{"formula": "Ni2PtFe", "sg": "Pmma", "xc": "DFT-PBEsol", "lattice constant a [Å]": 5.236, "lattice constant b [Å]": 3.543, "lattice constant c [Å]": 5.161, "density [g/cm³]": 12.78, "mean distance to the nearest neighbour [Å]": 2.466, "shortest distance from Pt to its first shell of neighbours [Å]": 2.581}
{"formula": "Pt6AgIn", "sg": "P4/mmm", "case": "-1% biaxial strain in the (110) plane", "xc": "DFT-r2SCAN", "lattice constant a [Å]": 4.014, "lattice constant c [Å]": 7.871, "density [g/cm³]": 18.24, "mean distance to the nearest neighbour [Å]": 2.805, "shortest distance from Ag to its first shell of neighbours [Å]": 2.805, "longest distance from Ag to its first shell of neighbours [Å]": 2.872}
{"formula": "SnGe2SiO8", "sg": "Cmm2", "case": "-1% biaxial strain in the (001) plane", "xc": "DFT-PBE", "lattice constant a [Å]": 6.247, "lattice constant b [Å]": 6.370, "lattice constant c [Å]": 5.938, "density [g/cm³]": 5.904, "mean distance to the nearest neighbour [Å]": 1.860, "shortest distance from O to its first shell of neighbours [Å]": 1.809}
{"formula": "Nb2Ti3N5", "sg": "R-3m", "xc": "DFT-PBE", "lattice constant a [Å]": 3.041, "lattice constant c [Å]": 37.76, "density [g/cm³]": 6.582, "mean distance to the nearest neighbour [Å]": 2.149, "shortest distance from Nb to its first shell of neighbours [Å]": 2.199, "longest distance from Nb to its first shell of neighbours [Å]": 2.209}